formula	theory	energy relative to the starting structure [eV]
Si: silicon with 1 Al added and 3 Si removed, in charge state +1, structure 7d2b45	PBEsol	0.00